* rutile RuO₂, neutral oxygen vacancy, 24-atom host supercell: vdW-DF-cx DOS near EF (about ±0.4 eV) 0.710 states/eV per atom
* trigonal Ta₂VC₃ in P3̄m1: DFT (LDA) DOS near EF (about ±0.4 eV) 0.420 states/eV per atom
* HfWCN in P3m1, neutral H interstitial, 36-atom cell: LAK DOS near EF (about ±0.4 eV) 0.324 states/eV per atom
* hcp Zn(101̄0), 11.5 Å slab: DFT-PBEsol DOS near EF (about ±0.4 eV) 0.252 states/eV per atom
* rhombohedral ScNbCS in R3m, boron atom occupying a carbon lattice site, with 14.3% boron: DFT-PBEsol DOS near EF (about ±0.4 eV) 0.379 states/eV per atom
* orthorhombic Zr₃Cu₂Au₂Pb₂ in Amm2: SCAN DOS near EF (about ±0.4 eV) 0.427 states/eV per atom
* orthorhombic CuHg₃S₄ in Pmm2: PBE+D3(BJ) DOS near EF (about ±0.4 eV) 0.374 states/eV per atom
* θ-TaN in P6̄m2, oxygen atom occupying a nitrogen lattice site, on 1 of 18 sublattice sites: DFT-PBE DOS near EF (about ±0.4 eV) 0.076 states/eV per atom